Formula  Symmetry  System  Functional  Remark  Result
TaZn3  P-6m2  -  HSE  -  DOS near E_F (about ±0.2 eV) 0.405 states/eV per atom; avg. Fermi velocity v_F 5.929 10⁵ m/s; shear modulus (VRH average) 51.77 GPa; VRH Young's modulus 134.1 GPa; C11 164.3 GPa; C12 98.01 GPa
rock-salt InN  Fm-3m  -  GGA-PBEsol  -  DOS near E_F (about ±0.2 eV) 0.021 states/eV per atom
Pd3Ge  P63/mmc  -  MS-PBEl  -  DOS near E_F (about ±0.2 eV) 0.349 states/eV per atom
ScHfSn  P4/nmm  -  DFT-LDA  -  DOS near E_F (about ±0.2 eV) 0.684 states/eV per atom
PtCo4Al5  P4/m  -  GGA-PBEsol  -  DOS near E_F (about ±0.2 eV) 0.502 states/eV per atom; spin polarization around the Fermi energy 46.98 %; largest on-site spin moment 0.371 μ_B
LuPt2Al2  P4/nmm  on the lattice of LaPt2Al2  r²SCAN+SOC  doubtful  DOS near E_F (about ±0.2 eV) 0.607 states/eV per atom
W5Co  Cmmm  -1.5% axial strain in the [100] direction  HSE  -  DOS near E_F (about ±0.2 eV) 0.373 states/eV per atom; spin polarization around the Fermi energy 16.75 %; largest on-site spin moment 2.070 μ_B
CaCu2Ga  R-3m  -  r²SCAN  -  DOS near E_F (about ±0.2 eV) 0.391 states/eV per atom; avg. Fermi velocity v_F 7.649 10⁵ m/s; shear modulus (VRH average) 33.22 GPa; VRH Young's modulus 84.86 GPa; C11 168.8 GPa; C12 56.93 GPa
Hg2SiGe2  Cm  on the lattice of Sn2SiGe2  WC  -  DOS near E_F (about ±0.2 eV) 0.439 states/eV per atom
Mn2CoGa  P4/mmm  -  MS-B86bl  -  DOS near E_F (about ±0.2 eV) 0.337 states/eV per atom; avg. Fermi velocity v_F 3.431 10⁵ m/s; spin polarization around the Fermi energy -15.59 %; largest on-site spin moment 3.259 μ_B
Y2CoNi4Si3  P-4m2  -1% axial strain in the [100] direction  r²SCAN  -  DOS near E_F (about ±0.2 eV) 0.623 states/eV per atom; spin polarization around the Fermi energy -10.85 %; largest on-site spin moment 1.925 μ_B; total energy per atom referenced to zero strain 0.938 meV per atom; uniaxial stress (+ tensile, − compressive) -1.882 GPa
ZrTaSnSe6  Cm  -  HSEsol  -  DOS near E_F (about ±0.2 eV) 0.198 states/eV per atom